Computed values

DD-PBE0 gives a substitutional nitrogen impurity (N_O) in an amorphous oxide of Ga and Zn in the atomic ratio 5:1 (mean across sites) (remark: a learned potential made the glass; not checked against measurements, and a related check on crystals missed; the sites that gave a value needn't be typical) an O vacancy filling energy relative to ½N$_2$ (q = +2 empty, q = -1 filled, E$_F$ at the CBM, negative if exothermic) of -3.76 eV.
PBEsol on rescaled r²SCAN geometries predicts that a free-standing 0.71 nm thick (001) film of Os2Al3 (I4/mmm) (5 atomic layers, both faces Al-terminated and cut 1.26 Å above the next Os layer) has a N(E$_F$) of 0.218 states/(eV atom).
RPBE//rev-vdW-DF2 predicts that the reaction Ni(CH2CHCH2)(Cp)* → Ni(CH2CHCH2)* + (Cp)* on Ni/Si-terminated NiSi(111) precovered with 2.6 H per nm² (lateral cell area: 1.16 nm²) (remark: the barrier may be too high, as the path starts above the reactants' lowest state; the layer rearranges into a higher form than its reference, and a lower one may exist; DFT didn't follow the whole path) has an E$_{TS}$ relative to the gas-phase reactant of 0.80 eV.
DFT (LDA) predicts that P42/nmc tetragonal HfO$_2$ containing 12.5% yttrium and 6.25% molybdenum on the metal sites (zero stress, one Hf$_{26}$Y$_4$Mo$_2$O$_{64}$ special quasirandom structure (SQS)) (remark: the same calculation in r2SCAN+rVV10 missed its lab check; the tetragonal cell is distorted, and is tetragonal only on average) has a total energy relative to the ferroelectric orthorhombic phase (Pca21) of -9.0 meV per formula unit.
HSE06//r²SCAN+rVV10 gives the removal of one surface atom as SiCl4(g) on Cl-substituted α-quartz SiO$_2$(0001) (3.5 O nm⁻² removed from the clean siloxane surface, 2 Cl added per O removed) (A = 1.44 nm² per surface cell) (remark: not checked against measurements; a rebuilt layer, which a real surface needn't reach; an upper bound) an E$_{rem}$, lowest value among the sites found, any ligands sourced from the surface of 5.57 eV.
hybrid DFT (HSE06) predicts that an aluminum-vacancy complex ($\mathrm{v_{C}}$–$\mathrm{Al_{C}}$) in diamond (C) (total spin moment of 0 μB in the +1 charge state and 1 μB in the 0 charge state) (remark: such values missed their lab check) has a structural relaxation energy of the q = +1 state from the atomic positions of the q = 0 state of 0.14 eV, a Huang–Rhys factor on the q = +1 potential energy surface, starting from the q = 0 structure of 1.9, an effective harmonic phonon energy of the q = +1 potential energy curve in the +1/0 configuration coordinate diagram of 74 meV, a structural relaxation energy of the q = 0 state from the atomic positions of the q = +1 state of 0.14 eV, a Huang–Rhys factor on the q = 0 potential energy surface, starting from the q = +1 structure of 1.8 and an effective harmonic phonon energy of the q = 0 potential energy curve in the +1/0 configuration coordinate diagram of 78 meV.
r²SCAN with half a core hole gives an O atom (neighbours Ga at 1.85 Å (which has 5 O), Ga at 1.87 Å (5 O), In at 2.21 Å (5 O)) in non-crystalline In–Ga–Zn oxide with [In]:[Ga]:[Zn] = 2:3:1 (defect-free quenched configuration #8, spectral broadening 1 eV, measured ZnO peak used as the energy calibration standard) (remark: not checked against measurements; a learned potential made the glass) a cross section at the 1st of 3 maxima in the O K-edge NEXAFS spectrum of 0.86 Mb, an O K-edge XANES peak height (absolute cross section, 2nd of 3 peaks) of 1.61 Mb and a peak absorption cross section σ$_{peak}$ at the oxygen K edge (3rd peak out of 3) of 0.36 Mb.
PBEsol on HSE06 geometries gives C on O's site next to Cl on O's site in monoclinic ZrO2 (P21/c) (charge 0, spin 1/2, on the O site with 4 Zr at a mean 2.21 Å and the O site with 3 Zr at a mean 2.09 Å, about C1 symmetry, nucleus: Zr with 6 O at 2.07 to 2.36 Å and 1 C at 2.21 Å, 2.21 Å from the atom with the most spin) (remark: this charge is never the stable one; the isotropic part lacks core polarization) a Zr-91 spin-dipolar hyperfine constant A$_{dip}$ (A∥ = A$_{iso}$ + 2A_dip) of -18.4 MHz.
rev-vdW-DF2 predicts that the reaction 2 Ni(iPr-dad)2(g) + 9/2 [AlH(CH3)2]2(g) → Ni2Al3(s) + 6 AlH2(CH3)(g) + 12 CH3CCH(g) + 8 HCN(g) + 41/2 H2(g) (iPr-dad: 1,4-diisopropyl-1,4-diazabutadiene) (remark: this method missed its lab check, putting depositions too far uphill) has a ΔE$_{rxn}$ (electronic) of 49.42 eV, a reaction free energy at 200 °C with each gas at 1 bar of 15.15 eV, a reaction free energy at 300 °C with each gas at 1 bar of 9.30 eV and a reaction free energy at 400 °C with each gas at 1 bar of 3.45 eV.
DFT (PBEsol) gives SrTiO$_3$ (perovskite, 8 f.u. cell, 1 Na in place of Sr, 1 Nb in place of Ti) (one quasirandom supercell, relaxed to zero stress, Cm, pseudocubic axes chosen so that a ≤ b ≤ c) (remark: the same calculation in r2SCAN+rVV10 missed its lab check; the cell is polar, so this may be a frozen ferroelectric's response; omits the quantum motion that keeps real SrTiO3 non-polar) a soft TO mode frequency for E ∥ a of 129 1/cm, a b-axis soft-mode frequency of 32 1/cm, a soft phonon frequency for polarization along c of 32 1/cm, a soft-mode dielectric strength normalised to the sum over all polar phonons (E ∥ a) of 0.17, a relative contribution of the soft mode to the lattice dielectric constant along b of 0.15 and a soft-mode fraction of the ionic dielectric constant along c of 0.15.
r²SCAN+rVV10 gives the band of the symmetric N-C stretch of CH3 bonded to N (one mode per cell) at the reacting site after the step SiMe3(NMe2) → SiMe3* + NMe2* on Ge(100)-p(2×2) (clean, buckled dimers) (A$_{cell}$ = 1.3 nm²) (remark: not checked against measurements; the product may have lower forms) an IR intensity per cell from the dynamic dipole normal to the surface of 15 km/mol.
r²SCAN ΔSCF on r²SCAN+rVV10 geometries predicts that a C atom (in C11H19O2; bonded to 4 C; one of 2 alike) of reacted 2,2,6,6-tetramethyl-3,5-heptanedione (enol) (split into C11H19O2 (on Hf) and H (on O)) on hydroxylated monoclinic HfO$_2$($\bar{1}$11) surface (2.3 terminal OH/nm², 2.3 bridging OH/nm²) (coverage 0.57 × 10¹⁴ cm⁻²) (remark: its lab check passed, but had no case like this; other products may be lower) has a C 1s binding energy (referenced to the vacuum level of the adsorbate-free surface, calibrated to one measured line) of 290.55 eV.